First-principles data

| crystal | space group | theory | remark | result |
|---|---|---|---|---|
| hexagonal NaCsGeF6 | P63mc, hexagonal | r²SCANh | - | theoretical direct gap Eg^dir 8.32 eV; ρ 3.60 g/cm^3; formation energy with respect to competing phases 40 meV atom⁻¹ |
| orthorhombic ReSrO3 | Imma, orthorhombic | BEEF-vdW | - | magnetic moment per atom 0.0 μB per atom |
| triclinic EuSO4·H2O | P1, triclinic | r²SCAN | the magnetic order is undecided | magnetic moment per atom 0.8 μB per atom |
| orthorhombic YLuO2I2 | Pmma, orthorhombic | HSE06+D3 | - | theoretical energy gap 4.3 eV |